DFT results

HSE06+D3 predicts that F in R-3m (at 6 GPa) (remark: without LO-TO splitting) has a highest zone-center phonon of 1115 cm⁻¹.
DFT (r2SCAN) gives Mo2Si3C5 in R3m (-0.5% uniaxial strain along [0001]) (remark: without LO-TO splitting) a highest zone-center phonon of 805 cm⁻¹.
TM gives RuPtCuAl3 in I4/mmm a density of states within about 0.4 eV of the Fermi level of 0.242 states/eV per atom.
PET-OMAD-S+D3(BJ) (machine-learned potential) gives C2ClNO in P-1 (at 3 GPa) (remark: without LO-TO splitting) a highest zone-center phonon of 2266 cm⁻¹.